Computed values

compound & case & method & electron affinity [eV] \\
\hline
Bi2Te3 & neutral vacant Bi site (5-fold site) in a sheet, 30 atoms per supercell & r²SCAN & 4.13 \\